Calculations on rhombohedral Mg₄VO₅ (No. 166) (temperature: 300) with r2SCAN+U (remark: without scattering by spins) yield a mean lattice thermal conductivity with one isotope of each element at 300 K by the Boltzmann equation in r2SCAN+U of 28.26 W/(m K).
With r2SCAN+U, we obtain for hexagonal MoO₂F (No. 176) (temperature: 300) (remark: without scattering by spins) a mean lattice thermal conductivity with one isotope of each element at 300 K by the Boltzmann equation in r2SCAN+U of 3.37 W/(m K).